r2SCAN meta-GGA predicts that Mg2Zr5O12 in P-1, No. 2 has a Zr 4d electron count per atom (filled states) of 1.7, a DOS-weighted average of E − E_VBM over occupied Zr 4d states of -3.04 eV, an O 2p electron count per atom (filled states) of 5.0 and a DOS-weighted average of E − E_VBM over occupied O 2p states of -2.01 eV.
r2SCAN+rVV10 predicts that FrRbTe in Pnma, No. 62 has a Rb 4p electron count per atom (filled states) of 6.0, a DOS-weighted average of E − E_VBM over occupied Rb 4p states of -11.02 eV, a Te 5s electron count per atom (filled states) of 1.8, a DOS-weighted average of E − E_VBM over occupied Te 5s states of -8.88 eV, a Te 5p electron count per atom (filled states) of 5.3 and a DOS-weighted average of E − E_VBM over occupied Te 5p states of -0.35 eV.
r2SCAN meta-GGA gives KS2AtO8 in C2/m, No. 12 an O 2p electron count per atom (filled states) of 4.8 and a DOS-weighted average of E − E_VBM over occupied O 2p states of -3.17 eV.
r2SCAN meta-GGA predicts that Y3RhPtIn3Ge in P-6, No. 174 has an In 5s electron count per atom (filled states) of 1.1, a mean energy of the filled indium 5s states measured from the Fermi level of -6.00 eV, an In 5p electron count per atom (filled states) of 2.2, a mean energy of the filled indium 5p states measured from the Fermi level of -2.82 eV, a Ge 4s electron count per atom (filled states) of 1.3 and a mean energy of the filled germanium 4s states measured from the Fermi level of -8.57 eV.
r2SCAN+rVV10 gives C8H10Cu2I3NO2 in P-1, No. 2 a C 2p electron count per atom (filled states) of 2.5, a DOS-weighted average of E − E_VBM over occupied C 2p states of -7.15 eV, an O 2p electron count per atom (filled states) of 4.3, a DOS-weighted average of E − E_VBM over occupied O 2p states of -5.95 eV, an I 5p electron count per atom (filled states) of 5.5 and a DOS-weighted average of E − E_VBM over occupied I 5p states of -2.78 eV.
r2SCAN meta-GGA predicts that NaEuTiNbO6F in Imma, No. 74 has a Nb 4d electron count per atom (filled states) of 2.5, a DOS-weighted average of E − E_VBM over occupied Nb 4d states of -3.62 eV, an O 2p electron count per atom (filled states) of 4.9, a DOS-weighted average of E − E_VBM over occupied O 2p states of -2.18 eV, a F 2p electron count per atom (filled states) of 5.6 and a DOS-weighted average of E − E_VBM over occupied F 2p states of -4.82 eV.
r2SCAN meta-GGA gives Ni16GeP5 in P-1 a Ni 3d electron count per atom (filled states) of 8.9, a mean energy of the filled nickel 3d states measured from the Fermi level of -2.20 eV, a Ge 4s electron count per atom (filled states) of 1.4, a mean energy of the filled germanium 4s states measured from the Fermi level of -10.47 eV, a Ge 4p electron count per atom (filled states) of 3.3 and a mean energy of the filled germanium 4p states measured from the Fermi level of -4.93 eV.
r2SCAN meta-GGA gives BaPtZn2P in I4mm, No. 107 a P 3p electron count per atom (filled states) of 4.5 and a mean energy of the filled phosphorus 3p states measured from the Fermi level of -3.16 eV.
r2SCAN meta-GGA predicts that Sc3Au4Ge2Si2 in Immm, No. 71 has a Sc 3d electron count per atom (filled states) of 1.9, a mean energy of the filled scandium 3d states measured from the Fermi level of -2.37 eV, an Au 5d electron count per atom (filled states) of 9.6, a mean energy of the filled gold 5d states measured from the Fermi level of -5.98 eV, a Ge 4s electron count per atom (filled states) of 1.4 and a mean energy of the filled germanium 4s states measured from the Fermi level of -9.53 eV.
r2SCAN meta-GGA gives ScZr4Ru in C2/m a Sc 3d electron count per atom (filled states) of 1.7, a mean energy of the filled scandium 3d states measured from the Fermi level of -1.35 eV, a Zr 4d electron count per atom (filled states) of 3.1, a mean energy of the filled zirconium 4d states measured from the Fermi level of -1.64 eV, a Ru 4d electron count per atom (filled states) of 7.4 and a mean energy of the filled ruthenium 4d states measured from the Fermi level of -2.47 eV.
r2SCAN+rVV10 gives C5H10N7NaO2 in P-1, No. 2 a H 1s electron count per atom (filled states) of 0.6 and a DOS-weighted average of E − E_VBM over occupied H 1s states of -5.36 eV.
r2SCAN meta-GGA predicts that Ni5Pt7 in Pm, No. 6 has a Ni 3d electron count per atom (filled states) of 8.7, a mean energy of the filled nickel 3d states measured from the Fermi level of -2.25 eV, a Pt 5d electron count per atom (filled states) of 9.0 and a mean energy of the filled platinum 5d states measured from the Fermi level of -3.54 eV.